Calculated properties

Pt diffusion along the coincidence interface of Cu(111) with bcc Ta(110), matched at 14:10 surface cells, rotated by 10.2°, Ta strained by 3.1% and -2.7% by RPBE (remark: the same calculation in r2SCAN missed its lab check; an idealized interface) -> excess energy of Pt on a substitutional site over the most favorable Pt configuration there 0.00 eV, relative energy of the substitutional Pt–vacancy pair on Cu sites, referenced to the most stable Pt state there 0.55 eV